First-principles data

Calculations on the 193Ir Mössbauer resonance in GaIrB in Cmcm with r2SCAN yield a δ(Ir) relative to metallic Ir of -0.14 mm/s.
With r2SCAN, we obtain for the 193Ir Mössbauer resonance in AlGaIrRh in P4mm a δ(Ir) relative to metallic Ir of -0.87 mm/s.
Calculations on the 193Ir Mössbauer resonance in IrMgAgCl₆ in P3̄1c with r2SCAN yield a δ(Ir) relative to metallic Ir of -2.07 mm/s.